Computed values

| compound | symmetry | method | minimum direct energy gap less the fundamental gap with the dielectric-dependent hybrid DD-r²SCANH [eV] |
|---|---|---|---|
| Ca4H5(NH)(NH2) | Cm | DD-r2SCANH | 1.43 |
| cubic ordered Mg$_{0.75}$Zn$_{0.25}$Te | P$\bar{4}$3m | DD-r2SCANH with spin-orbit coupling | 0.00 |
| trigonal Li$_3$SiTe$_3$ | P$\bar{3}$1m | DD-r2SCANH with spin-orbit coupling | 0.04 |
| tetragonal Zn$_3$Sn$_3$As$_2$P$_4$ | I$\bar{4}$2d | DD-r2SCANH with spin-orbit coupling | 0.00 |
| cubic NaBiSe$_2$ | Fd$\bar{3}$m | DD-r2SCANH with spin-orbit coupling | 0.26 |
| hexagonal NaCuSe | P6$_3$/mmc | DD-r2SCANH with spin-orbit coupling | 0.00 |
| Mg2SnO4 | P4122 | DD-r2SCANH with spin-orbit coupling | 0.09 |
| delafossite copper indium oxide | R$\bar{3}$m | DD-r2SCANH with spin-orbit coupling | 0.93 |
| spinel zinc gallate | - | DD-r2SCANH with spin-orbit coupling | 0.19 |
| GaPaSe4 | C2/m | DD-r2SCANH with spin-orbit coupling | 0.01 |
| triclinic ordered NaAlSiTeSe$_{2.5}$S$_{0.5}$ | P1 | DD-r2SCANH with spin-orbit coupling | 0.00 |
| GaTe | P-3m1 | DD-r2SCANH with spin-orbit coupling | 0.19 |
| IrInSi3P4 | P1 | DD-r2SCANH with spin-orbit coupling | 0.19 |
| monoclinic Zr$_2$O(AsO$_4$)$_2$ | C2/m | DD-r2SCANH with spin-orbit coupling | 0.00 |
| monoclinic Cu$_3$Cd$_2$Zn$_2$Al$_3$Te$_8$Se$_2$ | C2 | DD-r2SCANH with spin-orbit coupling | 0.00 |
| rhombohedral GaSiTe | R$\bar{3}$m | DD-r2SCANH with spin-orbit coupling | 0.46 |